{"compound": "L21 InAu2Lu", "system": "neutral antisite Lu on the In sublattice (Lu_In), 32-atom cell, from the pure elements", "method": "PBE", "E_f [eV]": -0.91}